Calculated properties

| compound | symmetry | system | functional | remark | result |
|---|---|---|---|---|---|
| tetragonal IrPtRh2 | No. 123 | (110)-oriented surface, 7.6 Å thick film | DFT-r2SCAN | - | surface energy 2.7 J/m² |
| orthorhombic In3Ir2TiZr2 | No. 38 | Ta replacing Zr (Ta_Zr), sublattice concentration 1/6 | DFT-r2SCAN | doubtful | substitution energy 1.3 eV |